DFT results

At the HSE06+TS level, Ge2As2Se5 (P-3m1) (scheme: MBD-FI, parts: layers) shows an exfoliation energy in HSE06+TS of 13.9 meV/Å².
At the HSE06+TS level, CdI2-type HfSe2 (scheme: MBD-FI, parts: layers) shows an exfoliation energy in HSE06+TS of 26.0 meV/Å².